Calculated properties

Ru(0001) (clean surface), H2O adsorbed on a full inhibitor layer of hexanethiol (bound by HexSH → C6H13S* + ½ H2; 5.7 per nm²), 1.57 nm² cell by r²SCAN+rVV10 -> difference in cell dipole moment, after minus before adsorption (positive if its positive end points outward) -0.13 e Å, ΔΦ 0.14 eV, zero-point correction to the adsorption energy, ΔE_ZPE 0.06 eV, harmonic adsorption entropy at 250 °C and 1 bar -130 J/(mol K)
a-InGaZnO4 (cooling rate 3 K/ps), O atom (bonded to 1 In, 1 Ga and 1 Zn; 2.94 Å from the defect) at interstitial H (charge -1; as H on metal; nearest metals Zn at 1.7 Å, Ga at 1.8 Å, Ga at 3.0 Å, Zn at 3.3 Å and Ga at 3.3 Å) by r2SCAN meta-GGA (remark: not checked against measurements; a learned potential made the glass; usually not the lowest form at this charge; includes a lasting rearrangement of the glass; without the cell's charged background, about 0.2 eV higher per unit of positive charge; with the core hole its sign may differ) -> O 1s binding energy shift in the initial-state approximation, relative to the O mean in the pristine film -0.01 eV, initial-state ΔBE(O 1s) vs. the same atom without the defect 0.20 eV
otherwise H-passivated Si(001)-(2×1) surface, band of the Ge-Si stretch of SiH3 bonded to Ge (mixed with the motion of the slab's own bonds; one mode per cell) at the reacting site after the step SiH3Cl(g) → SiH3* + Cl* (at the two atoms of one dimer (bare Ge and bare Ge)), 2.4 nm² cell by r²SCAN+rVV10 (remark: not checked against measurements; this method's intensities are noisy on Si and Ge, and weak ones by twofold or more; the product may have lower forms) -> surface-normal component of the infrared intensity per cell 0.2 km/mol
Mg_i in a-Si:H ([H] = 10 at.%), charge 0, mean over cells' lowest sites by r2SCAN meta-GGA (remark: this method missed its lab check; a learned potential made the glass) -> shortest interatomic distance from Mg 2.60 angstrom
single gas-phase pair of neutral N and I atoms, lowest electronic state found, spin-unrestricted by scalar-relativistic r²SCAN -> net number of unpaired spins at a separation of 1.8 Å 2, net number of unpaired spins at a separation of 2 Å 2
SiO2(101) surface (α-cristobalite) bearing 4.9 OH/nm² as single silanols, reaction O-WF5* + H2O → O-WF4(OH)* + HF (co-reactant's ligand exchange; following O-H* + WF6 → O-WF5* + HF; the grafted W is bonded to one O of the surface), 1.63 nm² cell by rev-vdW-DF2//r²SCAN+rVV10 (remark: not checked against measurements) -> adsorption energy of the reactant before it reacts (negative values mean binding) -0.69 eV, net reaction energy including product desorption, from separated reactants to separated products 0.08 eV, energy of the separated products relative to the separated reactants, at the best site found -0.04 eV, reaction energy from separated reactants to adsorbed products, before desorption 0.17 eV, desorption energy of the volatile product -0.10 eV
bond cleavage in Mo(NH3)F3* yielding Mo(NH2)F3* and H* on the Mo/N-terminated (001) facet of β-phase Mo2N by optB88-vdW//rev-vdW-DF2 (remark: this method puts whole depositions too far uphill) -> ΔE_rxn (species adsorbed separately) -0.96 eV
HfO2 (Pca21), Si on O's site, on the 4a site with 3 Hf + 1 O neighbours at a mean 2.21 Å by G0W0@r²SCAN + r²SCAN relaxation energies (remark: the host's gap may be too narrow; not converged with the cell's size; not checked against measurements) -> (2-/0) charge transition level above the VBM 4.81 eV